DFT results

Si–H oxidation in Si(SiH₃)₃–H (Si cluster model) by H₂O₂(aq), reactants plus 3 explicit H2O, etchant conc. 1 M, multistep oxidative route by PBE0-D3(BJ)/SMD//B3LYP-D4 (remark: this method missed its lab check) => ΔG(separated reactants → reactant complex) at 25 °C 31.3 kJ/mol, free energy of TS1 with respect to the isolated reactants at 25 °C (Si–O formation with 2 H transfers) 109.1 kJ/mol, free energy of the adduct intermediate relative to the isolated reactants at 25 °C 107.4 kJ/mol, ΔG‡ of TS2 measured from the separated reactants at 25 °C (H–O formation with Si–H and O–O scission) 140.0 kJ/mol, G_rel of the product complex (25 °C, reference: infinitely separated reactants) -377.7 kJ/mol
gaseous InMePh, name: methyl(phenyl)indium by ωB97M-V without VV10//ωB97X-D3(BJ) (remark: not checked against measurements) => α_iso (static, electronic) 19.9 Å3
a-Si₃N₄ with an areal density of 4.3 per nm² for NH₂ and 4.3 per nm² for NH, reaction [C4H10N]H* + HfCp(NMe2)3 → [C4H10N]Hf(C5H5)(NMe2)2* + HNMe2 (HfCp(NMe2)3 = (cyclopentadienyl)tris(dimethylamido)hafnium) at a full inhibitor layer of butylamine (bound by BuNH2 → C4H11N*; 1.7 per nm²), A = 1.16 nm², P = 10 Pa by transition-state theory on ωB97M-V//r2SCAN+rVV10 (remark: not checked against measurements; a product has no bond to the surface, and might desorb; an unconfirmed saddle; its edge-sharing tetrahedra may be unusually reactive; one patch of a glass that a learned potential made; other bonds change too; the slab has a lower form; with estimated vibrations) => log k_b (base 10, backward reaction, s⁻¹) at 250 °C 7.8
gas-phase dissociative ionization e⁻ + c-C6H12 → C6H11⁺ (SMILES [CH]1CCCCC1) + H + 2 e⁻, parent molecule: cyclohexane by r2SCAN-D4//ωB97X-D3(BJ) => thermochemical onset at 0 K 11.00 eV
Ga in place of one Rh atom 0.2 Å below the Al/Rh-terminated RhAl(110) surface by rev-vdW-DF2 (remark: this method missed its lab check on pure metals) => energy change on replacing one rhodium atom with gallium drawn from gaseous GaH₃ less 3/2 H₂, the removed atom going to solid rhodium -0.54 eV, E_seg (vs. equivalent site 4.3 Å deep, negative when this site is preferred) -2.06 eV
isolated neutral N–Ga atom pair, unrestricted formalism, lowest electronic state obtained by scalar-relativistic Hartree-Fock (remark: unlike r2SCAN's) => number of excess majority-spin electrons at a distance of 1.4 Å 2
amorphous gallium zinc oxide with an atomic Ga:Zn ratio of 1:1, O atom (bonded to 2 Ga and 1 Zn; 2.81 Å from the defect) at an O vacancy holding one H (charge +1; as H on metal; the missing O was bonded to 2 Ga and 2 Zn; nearest metals Zn at 1.6 Å, Zn at 1.9 Å, Ga at 3.1 Å, Zn at 3.1 Å and Ga at 3.2 Å) by HSE06 on r2SCAN geometries (remark: such values missed their lab check; a learned potential made the glass; includes a lasting rearrangement of the glass) => NQCC C_Q for ¹⁷O 6.24 MHz
bare Cu(111) surface, RuO4 adsorbed on a full inhibitor layer of benzotriazole (bound by benzotriazole → C6H4N3* + ½ H2; 4.7 per nm²), less one molecule per cell,, 1.48 nm² surface unit cell by rev-vdW-DF2//r2SCAN+rVV10 (remark: not checked against measurements; it binds more strongly between the inhibitors; the adsorbed precursor is ionized, so this holds only at about one per cell) => energy of molecular adsorption, with negative values meaning bound -0.53 eV